DFT results

HSE06 gives tetragonal LaAg₂AlIn (space group I4mm, no. 107) (SL with (m, n) = (1, 1)) a calculated VBM–CBM gap of 0.0 eV. PBEsol predicts that tetragonal PtCu₃ (space group I4/mmm, no. 139) (remark: doubtful: two programs disagree under PBEsol) has an index of refraction n for 193 nm light of 1.314. HSE06+D3 predicts that a nanosheet of NbS₂H (bilayer, 0° twist, S atop S) has a calculated VBM–CBM gap of 2.9 eV. B3LYP predicts that trigonal ordered In₀.₅Ga₀.₅P (space group P3m1, no. 156) (SL with (m, n) = (1, 1)) has a calculated VBM–CBM gap of 1.7 eV. Experiment gives In0.5Ga0.5P (alloy, F-43m) a band gap of 1.9 eV (298 K, direct, random alloy (disordered Ga/In)).